Ga₂AlZn₃Y₆ [Immm], uniaxial strain ∥ [001]: +3.6%; optB88-vdW; calculated band gap: 0.00 eV
MgCs₂SiTe₄ [I4̄2m]; DFT-r2SCAN; CBM effective mass: 0.52 mₑ
Ta2Al [I4/mmm]; DFT-PBEsol (remark: without LO-TO splitting); ω_max(Γ): 309 1/cm
Ga₂Cu₂Zr [I4/mmm]; DFT-r2SCAN; lowest zone-center optical phonon frequency (negative if imaginary): 88.82 1/cm
CuAgZnPd [P4mm]; optB88-vdW (remark: doubtful: it relaxed to a cell whose proportions differ from the given one's by over 8%); mean density of states in a window of roughly ±0.2 eV centred on E_F: 0.321 states/eV per atom; ⟨v_F⟩: 8.252 10⁵ m/s
PbAuZr [P6̄m2]; DFT-PBEsol; stiffness matrix element C44: 42.14 GPa; ω_max(Γ) of the simulation cell: 154.8 1/cm; ν_VRH: 0.357; polycrystalline P-wave velocity: 3.429 km s⁻¹; polycrystalline transverse sound velocity: 1.615 km s⁻¹; Debye temperature Θ_D from the average sound velocity: 195.2 K
CrTiNa₂Te₄ [P2/m]; TM; magnetic moment: 0.50 μB per atom
ordered Zr₀.₅Ti₀.₅Se₂ [P2/m], uniaxial strain ∥ [010]: -3%; r²SCAN+D3(BJ) (remark: without LO-TO splitting); ω_max(Γ): 298 1/cm
SnPbSeTe [P2/m]; DFT-r2SCAN; average bond length from Se to its 6 closest atoms: 3.072 Å
ordered Mg₀.₂₅Zn₀.₇₅S₀.₅Te₀.₅ [Amm2]; DFT-PBEsol; ΔE_f: -0.67 eV/atom
Co2Ni3Ru3 [Immm]; DFT-HSE06 (remark: doubtful); ΔE_f: 0.03 eV/atom
SrGaInS4 [P4/nbm]; DFT-r2SCAN (remark: without LO-TO splitting); ω_max(Γ): 379 1/cm
InAuPtCa [R3m]; AM05; mean density of states in a window of roughly ±0.2 eV centred on E_F: 0.435 states/eV per atom; ⟨v_F⟩: 7.758 10⁵ m/s
Cu2La2Sb2N [I4/mmm]; PET-OMAD-S (machine-learned potential) (remark: without LO-TO splitting); ω_max(Γ): 552 1/cm
Cd2SeTe [I-42d]; PET-OMat-S+D3(BJ) (machine-learned potential); ΔE_f: -0.45 eV/atom
Cu₄Ti₃ [I4/mmm], +2% (001) biaxial strain; DFT-PBEsol (remark: without LO-TO splitting); ω_max(Γ): 315 1/cm